Calculations on BiInSe3 (R3m) with r2SCAN+rVV10 yield a ΔH_f of -0.6 eV atom⁻¹.